formula; symmetry; case; theory; remark; result
Pt atom inserted into amorphous Si2N2O; -; mean over cells' lowest sites; HSE06 on r²SCAN geometries; "not checked against measurements; a learned potential made the glass; the guest binds to a flaw of the glass in some cells; charge or spin leaves the guest in some cells; inside a band"; (3+/2+) triple donor level above the valence band -1.11 eV
SiHCl adsorbed on the (100) face of CoSi terminated by both cobalt and silicon and already bearing 13.7 silicon adatoms per square nanometer; -; 1.17 nm² cell; rev-vdW-DF2; -; "q_ads (Bader) -0.05 e; Δφ on adsorption 0.18 eV; wavenumber of the stiffest harmonic adsorbate mode 2094 cm⁻¹"
bare β-Ga2O3(010); -; "surface Ga atom (bonded to 3 O, and to C of the adsorbate; 0.1 Å above the adsorbate-free surface's top heavy atom) beside reacted GaEt3 (split into C4H10Ga (on O) and C2H5 (on Ga)), coverage 0.73 per nm²"; r²SCAN+rVV10; "the surface is metastable, as it has a lower form; other products may be lower"; "shortest Ga–O bond length 1.87 Å; length of the longest gallium–oxygen bond 1.90 Å; d(Ga–C_ads) 1.96 Å"
clean (11-20) face of InN; -; reaction AlCH3(g) → AlCH3* (adsorption of a growth species), 1.40 nm² cell; RPBE//r²SCAN+rVV10; not checked against measurements; adsorption energy E_ads (negative if bound) -2.52 eV
isolated Ta adatom on single-layer MoSe2; -; -; HSE06//r²SCAN+rVV10; "the same calculation in r2SCAN+rVV10 missed its lab check on barriers; the adatom is metastable, as it's lower once it enters or rearranges the surface; it may sink or react before it hops"; lowest hopping diffusion barrier 0.714 eV
dissociation of Ni(CH3CH(CH3)NCHCHNC(CH3)CH3)* into Ni* and CH3CH(CH3)NCHCHNC(CH3)CH3* on Al-terminated Ni2Al3(10-11); -; -; optB88-vdW//rev-vdW-DF2; this method puts whole depositions too far uphill; reaction energy with each species adsorbed separately -0.53 eV
Y2O3 (amorphous); -; reaction Y-O + H2 → Y-H + H-O of one molecule with one Y-O bond, lowest found in a search over such bonds; r²SCAN on r²SCAN+rVV10 geometries; "barely checked against measurements; a learned potential made the glass; probably about 0.2 eV too low, to judge by coupled cluster on molecules; the search is unsure in glasses with a metal; the molecule may have easier ways to react"; transition state energy ETS (referenced to the free gas and pristine glass) 0.37 eV
tetragonal ZrSiO4; I4_1/amd; defect pair of Zr-site Y and an O-site vacancy (Y_Zr–V_O), charge 0, spin 1/2, about Cs symmetry, nucleus: O with 1 Si at 1.62 Å, 1 Zr at 2.12 Å and 1 Y at 2.34 Å, 3.53 Å from the atom with the most spin, mean of 2 alike; DD-PBE0 on HSE06 geometries; this charge is never the stable one; "¹⁷O A_iso -4.03 MHz; anisotropic ¹⁷O hyperfine coupling constant b (A∥ = a + 2b) -1.78 MHz; ¹⁷O nuclear quadrupole coupling e²Qq/h -3.19 MHz; site spin magnetisation (Voronoi-cell integration) 0.018 electrons"